Calculated properties

* single Co adatom on Cu(100) with 0.25 ML Pt substituted into the top layer: r2SCAN+rVV10 (remark: the added element's arrangement is assumed) shortest distance to an Cu atom at the most stable adsorption site 2.41 Å, elevation above the unadsorbed surface's outermost atom at the energetically lowest site 1.61 Å, Bader charge in the most favourable adsorption site 0.29 e, magnitude of the Hirshfeld atomic spin population N↑ − N↓ of the adatom at the minimum-energy site 2.18 Bohr magnetons